formula & symmetry & system & measured & method & remark & result \\
\hline
ordered Cd0.5Zn0.5GeSb2 & I-4 & - & - & SevenNet-l3i5 (machine-learned potential) & - & formation energy 0.0 eV per atom \\
Fe-Ru-Ga compound FeRu3Ga12 & Amm2 & +3.6% biaxial strain in the (001) plane & - & HSE06 & - & computed band gap 0.7 eV \\
β-Ga2O3 & C2/m & -1.5% biaxial strain in the (001) plane & unstrained Ga2O3 (β, monoclinic, C2/m): smallest direct gap 4.76 eV & HSE06 & - & computed smallest direct gap 4.335 eV \\
M'-YTaO4 & - & +2% biaxial strain in the (100) plane & - & PBEsol & - & static dielectric constant 18 \\
titanium nickel silicide (TiNi2Si2) & I4/mmm & - & - & HSE06 & without LO-TO splitting & highest zone-center phonon frequency 559 cm⁻¹ \\
Au-Ag-In compound AuAgIn & P4/nmm & - & - & r²SCAN+SOC & - & formation energy -0.1 eV per atom \\
silver tantalum telluride (AgTaTe3) & Cmcm & - & - & PET-OMat-S (machine-learned potential) & - & formation energy -0.2 eV per atom \\
InGaY2N4 & R3m & - & - & r2SCAN & - & lowest optical phonon at the zone centre (negative if imaginary) 44.38 cm⁻¹ \\
palladium zinc arsenide (PdZnAs) & F-43m & - & - & HSE06 & - & volume 17 Å³ per atom \\
LaRhAsO & P4/nmm & - & - & PBEsol & - & elastic constant C33 117.0 GPa; elastic constant C44 51.23 GPa; Poisson's ratio (Hill average) 0.296; longitudinal speed of sound in a polycrystal 4.606 km/s; transverse speed of sound in a polycrystal 2.481 km/s; elastic Debye temperature 316.9 K \\
zirconium titanium oxide (Zr5TiO6) & P-6 & - & - & PBEsol & - & formation energy -2.8 eV per atom \\
BaZn2MgSi2O8 & P-3 & - & - & SevenNet-l3i5 (machine-learned potential) & - & elastic constant C44 51.92 GPa; Poisson's ratio (Hill average) 0.277; longitudinal speed of sound in a polycrystal 6.330 km/s; transverse speed of sound in a polycrystal 3.517 km/s; elastic Debye temperature 507.7 K \\